optB88-vdW//rev-vdW-DF2 run on bond scission of adsorbed CHOH that gives COH* and H* on iridium (111) (remark: the same calculation in rev-vdW-DF2 missed its lab check) finished: activation energy from the adsorbed reactant = 0.43 eV
transition-state theory on HSE06-D3(BJ)//r2SCAN+rVV10 run on amorphous HfO2 film surface with an areal OH density of 6.7/nm², reaction [C5H7O2]* + HfCp2Cl2 → Cl* + [C5H7O2]Hf(C5H5)2Cl* (HfCp2Cl2 = dichlorobis(cyclopentadienyl)hafnium) at a full inhibitor layer of acetylacetone (enol) (bound by Hacac + OH* → C5H7O2* + H2O; 3.3 per nm²), less one molecule per cell,, A = 1.19 nm², P = 10 Pa (remark: not checked against measurements; one patch of a glass that a learned potential made; the product can fall back, so it assumes a further step that takes 1 s; with estimated vibrations) finished: log₁₀ of the net reaction rate per surface site (s⁻¹) at 150 °C, side reactions ignored = -11.4, log₁₀ of the net reaction rate per surface site (s⁻¹) at 250 °C, side reactions ignored = -11.8, log₁₀ of the net reaction rate per surface site (s⁻¹) at 350 °C, side reactions ignored = -12.1
rev-vdW-DF2//r2SCAN+rVV10 run on LaCl3(10-10), reaction La(CH3)* + Cl* + CH4(g) → La(CH3)2* + HCl(g) at a top La atom (originally bonded to 8 Cl), 1.96 nm² cell (remark: not checked against measurements) finished: reaction energy of ligand uptake = 2.92 eV
ωB97M-V//ωB97X-D3(BJ) run on gaseous WO2Br⁺, cation of: bromodioxotungsten finished: ground-state 2S + 1 value = 1
ωB97M-V without VV10//ωB97X-D3(BJ) run on gaseous MoO(acac), name: (acetylacetonato)oxomolybdenum (remark: not checked against measurements; a ground state's spin is unsure) finished: orientationally averaged static electronic polarizability = 17.9 Å³
DD-r2SCAN run on HZO (HfZrO4) [Pc, No. 7], (Al_Zr + N_O) complex, ordered alloy, lowest-energy configuration for each charge state (remark: not checked against measurements) finished: (-/+) defect level above the top of the valence band = 2.69 eV, pressure coefficient of ε(+1/-1) − EV = -7 meV/GPa, d[EC − ε(+1/-1)]/dP = 20 meV/GPa
ωB97M-V/SMD//B3LYP-D4 run on the aqueous cleavage of the Si-O bond of Si(OSiH3)F2-OSiH3 (a cluster model of SiO2) by water (helped by NH3), 3 further explicit waters, etchant at 1 mol/L, associative path (remark: this method missed its lab check) finished: in vacuo electronic energy contribution to the free energy of activation at 25 °C = 70.5 kJ mol⁻¹, implicit solvation term in ΔG‡ (25 °C) = -8.7 kJ mol⁻¹, zero-point energy contribution to the Gibbs free energy of activation at 25 °C = -4.8 kJ mol⁻¹, thermal enthalpy contribution to ΔG‡ at 25 °C = -1.9 kJ mol⁻¹, entropy correction (-TΔS) to the Gibbs activation energy at 25 °C = 3.9 kJ mol⁻¹
RPBE ΔSCF on r2SCAN+rVV10 geometries run on adsorbate-free Ru(0001), Mo atom (bonded to 5 C, and to 4 Ru of the surface) of intact adsorbed Mo(C6H6)2, adsorbed at a surface density of 0.99 × 10¹⁴ per cm² (remark: not checked against measurements; partly dissociated, with a bond stretched by over 18%; at best metastable, as a reacted form is lower; less sure for a transition metal in a compound) finished: Mo 3d5/2 chemical shift from molybdenum bonded to 12 C in the free Mo(C6H6)2 molecule, vacuum-referenced by adding the adsorbate-free surface's work function = 0.19 eV
r2SCAN run on Al-for-Ni substitution in amorphous Ni50Ta50, averaged over sites (remark: not checked against measurements; a learned potential made the glass; only 2 sites gave a value; sites were chosen for an easy hop of the host's atom) finished: defect-pair binding energy with a neighbouring V_Ni (positive: attractive, negative: repulsive) = -0.17 eV, Em into a neighbouring V_Ni = 1.65 eV
ωB97M-V//PBE0-D3(BJ) run on gas-phase reaction AlH2(CH3) → AlH(CH2) + H2 (remark: not checked against measurements) finished: molar enthalpy of reaction at 298 K = 276.8 kJ mol⁻¹
ωB97X-D3(BJ) run on gaseous Zr(GeH3)Cl3⁺, doublet, cation of: trichloro(germyl)zirconium finished: distance between the zirconium and germanium atoms = 2.857 Å, Zr(center)–Cl(ligand) distance = 2.277 Å, narrowest Cl–Zr–Cl angle = 115 deg, largest chlorine–zirconium–chlorine bond angle = 117 deg, smallest angle between Zr–Cl and Zr–Ge bonds at the same Zr atom = 93 deg, maximum Cl–Zr–Ge valence angle = 119 deg
PBEsol + Boltzmann transport run on Hf-terminated Hf2Si(101) surface, CuAl2 structure type, atomically flat and clean, surface termination: first layer 0.38 Å above second layer ((Si)), primitive in-plane cell (remark: the same calculation in r2SCAN missed its lab check on pure metals) finished: diffuse scattering fraction 1 - p (0 for specular scattering) = 0.651, Δρ·d per surface, thick-film limit, averaged over current directions = 37.92 μΩ cm nm, excess resistivity × film thickness per surface, thick-film limit, for current flow along [010] = 27.96 μΩ cm nm, excess resistivity × film thickness per surface, thick-film limit, for current flow along [10-1] = 47.83 μΩ cm nm, diffuse fraction (1 − p) for the unrelaxed atomic positions, 0 for mirror-like reflection = 0.660, slope of film resistivity versus inverse thickness per surface, thick-film limit, if surface scattering were fully diffuse = 58.22 μΩ cm nm
ωB97M-V//ωB97X-D3(BJ) run on gaseous AlH2(hmds), name: (bis(trimethylsilyl)amido)dihydridoaluminium finished: cation energy change on optimisation from the neutral molecule's geometry = -0.68 eV
RPBE//rev-vdW-DF2 run on reaction MoCpN* → MoN* + (Cp)* on Mo(110) (remark: this method puts whole depositions too far uphill) finished: ΔE_rxn (species adsorbed separately) = 0.32 eV
scalar-relativistic MP2 run on two-atom system of uncharged K and In in free space, lowest electronic state found, relative to the separated-atom limit (remark: not checked against measurements) finished: pair potential V(r) at r = 0.3 Å = 6462.1 eV, pair potential V(r) at r = 0.35 Å = 4360.6 eV, pair potential V(r) at r = 0.4 Å = 3061.3 eV, pair potential V(r) at r = 0.45 Å = 2223.5 eV, pair potential V(r) at r = 0.5 Å = 1659.3 eV, pair potential V(r) at r = 0.6 Å = 976.8 eV
ωB97M-V//ωB97X-D3(BJ) run on gaseous InH2, name: indium dihydride finished: proportion of In 5p character in the vertically ionised molecular orbital = 50 %, proportion of In 5s character in the vertically ionised molecular orbital = 22 %, proportion of H 1s character in the vertically ionised molecular orbital = 20 %, residual weight of the vertically ionized orbital after projecting out the occupied free-atom shells = 7 %, root-mean-square radius of the orbital emptied on vertical ionisation = 1.8 Å
HSE06 on r2SCAN+rVV10 geometries run on antipolar Pbca-HfO2 with 6.25% of the host cations replaced by cerium, coherent with the (111) plane of the polar phase at +1% biaxial strain, in its own most stable orientation, one SQS supercell (Hf30Ce2O64) (remark: not checked against measurements) finished: highest occupied energy level vs. that of the ferroelectric Pca2_1 film, aligned on the anions = -0.09 eV, conduction band minimum relative to that of the polar Pca21 film (aligned at the anions) = -0.02 eV
HSE06 run on hydrogen interstitial (H_i) in a-In-Ga-Zn-O with In:Ga:Zn = 3:2:1 (remark: a learned potential made the glass; not checked against measurements; the RPA puts such levels lower in energy) finished: std. dev. among sites of the +1/-1 transition energy level (only hydride sites kept for q = -1) = 0.16 eV
r2SCAN run on Au [Fm-3m], Os on Au's site at the intrinsic stacking fault on (111) (remark: this method missed its lab check) finished: change in fault energy per 1% of sites, estimated for a dilute random solid solution = 6.7 mJ/m²
RPBE on rescaled r2SCAN geometries run on AlMo3 [Pm-3n, No. 223], bound Cl–vacancy pair, with the vacancy on the Al site,, Cl coordination: 11 Mo, incl. E_f(V_Al) vs. elemental Al, Cl source: Cl2 gas (remark: not checked against measurements) finished: E_sol (no ZPE) = 4.71 eV, zero-point-corrected dissolution energy (zero-point term from r²SCAN) = 4.72 eV
HSE06 ΔSCF on r2SCAN+rVV10 geometries run on α-cristobalite SiO2(101) surface with 4.9 Si-CH3 groups per nm², F atom (in C4F6; bonded to C; F-C 1.31 Å; one of 3 alike) of reacted hexafluorobutadiene (turned into C5H3F6 (with CH3 from the slab, on Si)), adsorbed at a surface density of 0.61 × 10¹⁴ per cm² (remark: not checked against measurements; other products may be lower) finished: ΔEb(F 1s) relative to the C-bound F site in an isolated C4F6 molecule (1.31 Å from its non-H neighbor) = -1.47 eV
ωB97M-V//ωB97X-D3(BJ) run on reaction GeHCl(g) + e⁻ → GeH(g) + Cl⁻(g) (remark: not checked against measurements) finished: thermochemical threshold at 0 K = 0.45 eV
LAK + defect scattering theory run on W [Im-3m], Pd on W's site finished: residual resistivity increase per at.% of defects, dilute limit = 13.7 μΩ cm per at.%
HSE06 run on near-interface regular Si-Si bond in Si4O5N2 on Si(001), 0.1 Å into the amorphous Si4O5N2 from interface 2, total charge 0, reaction: among the atoms of Si-Si + H2O, a step that breaks Si-Si and O-H and forms Si-H, Si-O and Si-H (remark: one path at one site in one model; not checked against measurements) finished: energy of the final state relative to the initial state = 1.52 eV